Computed values

| Compound | Symmetry | Case | Functional | Mean distance to the nearest neighbour [Å] | Distance between the film's outermost nuclei [Å] | Shortest distance between two atoms [Å] |
|---|---|---|---|---|---|---|
| TiCu2(0 0 1) slab | Cmcm | 6.5 Å thick film | DFT-r2SCAN | 2.556 | 4.503 | 2.539 |
| bcc molybdenum(1 1 0) slab | - | 15.6 Å thick film | DFT-PBE | 2.687 | 13.23 | 2.649 |